First-principles data

| crystal | system | functional | remark | average length of the stretching bonds [angstrom] | Cartesian interatomic force constant along the bond [eV/Å²] | proportion of the band due to the named motion [%] |
|---|---|---|---|---|---|---|
| (101) surface of α-cristobalite SiO₂ with 4.9 Q³ silanols/nm² | band of the Si-O stretch of O bonded to Mo and Si (mixed with the Mo-O stretch of O bonded to Mo and Si; one mode per cell) at the reacting site after the step O-MoCl3(OH)* + H2O → O-MoCl2(OH)2* + HCl (earlier: MoCl5 binds at O-H and loses Cl as HCl, then H2O replaces the grafted group's Cl with OH, releasing HCl), slab model with a cell area of 1.6 nm² | r²SCAN+rVV10 | the product may have lower forms | 1.655 | 16.9 | 54 |